Calculated properties

Task: estimate the DFT (PBEsol) result for ScCo₅ [P6/mmm].
Answer: volume 12.4 Å³ per atom

Q: What does DFT (PBEsol) give for SrPdGa [P6̄2m]?
A: The volume is 21.5 Å³ per atom.